At the PBE+D3 level, cubic MgRbF₃ shows a G_VRH of 43.47 GPa, a VRH Young's modulus of 106.8 GPa, an elastic constant C11 of 114.3 GPa, an elastic constant C12 of 40.90 GPa, an elastic constant C44 of 48.65 GPa and a Voigt-Reuss-Hill Poisson ratio ν_VRH of 0.228.
According to DFT (PBEsol), monoclinic Na₄Mg₄SbP₃ (Cm) has a G_VRH of 15.70 GPa, a VRH Young's modulus of 39.15 GPa, a highest phonon frequency at q = 0 for the cell used in the calculation of 378.9 cm-1, an E_mix (ref. NaMgP and NaMgSb, both P63mc) of 19.51 meV atom⁻¹, a Voigt-Reuss-Hill Poisson ratio ν_VRH of 0.247 and a longitudinal sound velocity v_l (polycrystalline) of 4.676 km/s.
According to rigid-ion Morse (force field), rhombohedral Zn₂SnSiO₆ (R3) has a G_VRH of 95.94 GPa, a VRH Young's modulus of 250.9 GPa, a highest phonon frequency at q = 0 for the cell used in the calculation of 860.1 cm-1, an E_mix (ref. ZnSnO₃ and ZnSiO₃, both R3c) of 24.71 meV atom⁻¹, a Voigt-Reuss-Hill Poisson ratio ν_VRH of 0.308 and a longitudinal sound velocity v_l (polycrystalline) of 7.414 km/s.
At the PET-OMat-S (machine-learned potential) level, rhombohedral EuMnO₂ (R-3m) (remark: not the ground state) shows a G_VRH of 42.24 GPa, a VRH Young's modulus of 112.3 GPa, an elastic constant C11 of 166.6 GPa, an elastic constant C12 of 88.64 GPa, an elastic constant C13 of 73.74 GPa and an elastic constant C33 of 184.9 GPa.